| Crystal | Symmetry | System | Method | Hole mobility at 900 K (AMSET) [cm²/(V s)] | Second-best-axis μp at 900 K computed with AMSET [cm²/(V s)] | Fraction of hole scattering due to polar phonons in the pure crystal at 900 K [%] | Fröhlich scattering rate for holes in the pristine material at 900 K [per ps] | μh (p = 10¹⁹ cm⁻³, 900 K, AMSET) [cm²/(V s)] | Electrical conductivity σ computed with AMSET for 10¹⁹ cm⁻³ hole doping at 900 K [S/cm] |
|---|---|---|---|---|---|---|---|---|---|
| BaMg2Bi2 | P-3m1 | temperature: 900, bands: hse06, carriers: holes, doping: 19 | AMSET without the carriers' screening of phonons (r²SCAN's bands fitted to HSE06's, with spin-orbit coupling) | 36 | 39 | 94 | 134.8 | 33 | 56 |